First-principles data

When a Pb dopant on an Ag site (3-fold site) in monoclinic Ag3SiF7 (Cm, no. 8) (1/9 substitution) is calculated with DFT-LDA, the computed widest gap near the Fermi level is 1.135 eV and the computed gap between filled and empty levels is 0.000 eV.
When the (110) tetragonal intermetallic Ag4Cu surface (P4/nmm, no. 129) (8.1 Å thin film) is calculated with HSE, the work function is 4.08 eV.
When a P dopant on an O site in cubic potassium tantalum oxide KTaO3 (Pm-3m, no. 221) (1/24 substitution) is calculated with r²SCAN, the computed widest gap near the Fermi level is 0.497 eV and the computed gap between filled and empty levels is 0.404 eV. In experiments on undoped KTaO3 (cubic perovskite, Pm-3m), the band gap is 3.57 eV (electroreflectance).
When the (110) tetragonal intermetallic BaCuBi surface (I41md, no. 109) (5.0 Å thin film) is calculated with GGA-PBEsol, the electron affinity is 3.31 eV.
When a neutral Te antisite on the S site in orthorhombic Zn3S2Te (Imm2, no. 44) (30-atom supercell, elemental reference states) is calculated with vdW-DF2 (remark: doubtful: it includes the strain energy of another functional's geometry), the defect formation energy is 2.20 eV.
We ran r2SCAN+D4 on a neutral vacancy on the Br sublattice in monoclinic Na2HOBr (P21/m, no. 11) (30-atom supercell, elemental reference states) (remark: doubtful: it includes the strain energy of another functional's geometry) and found that its defect formation energy is 4.58 eV.
We ran HSE06+D3(BJ) on a Bi dopant on a Si site in monoclinic SiSSe (C2/m, no. 12) (1/12 substitution) and found that its computed widest gap near the Fermi level is 2.203 eV, its computed gap between filled and empty levels is 0.897 eV, its net spin moment of the cell is 1 μB and its largest spin moment on one atom is 0.251 μB.
When a neutral vacancy on the Se sublattice (site 4 of 5) in monoclinic Sn4Ge4SSe7 (Pm, no. 6) (32-atom supercell) is calculated with HSE, the computed widest gap near the Fermi level is 0.759 eV and the computed gap between filled and empty levels is 0.759 eV.